Simulation summary

Crystal & Case & Functional & Remark & Isotropic part of the ²⁹Si hyperfine tensor [MHz] & ²⁹Si dipolar hyperfine coupling T (A∥ = a$_{iso}$ + 2T) [MHz] \\
\hline
Si & $\mathrm{Au_{Si}}$-$\mathrm{N_{Si}}$ complex, charge +1, spin 1/2, about C1 symmetry, nucleus: Si with 4 Si at 2.35 to 2.36 Å, 3.76 Å from the atom with the most spin & HSE & the isotropic part lacks core polarization & -17.0 & -4.78 \\